Computed values

Rh3Cu2 [R-3m] / PBEsol+DMFT / theoretical energy band gap: 0.0 eV